Nb$_{14}$S$_{5}$ in Pnma was studied in r2SCAN, where its root-mean-square displacement of Nb along one axis at 0 K equals 0.034 Å and its root-mean-square displacement of S along one axis at 0 K equals 0.044 Å.

Within r2SCAN, Mo$_{5}$As$_{4}$ in I4/m is found to have a root-mean-square displacement of Mo along one axis at 0 K of 0.032 Å and a root-mean-square displacement of As along one axis at 0 K of 0.036 Å.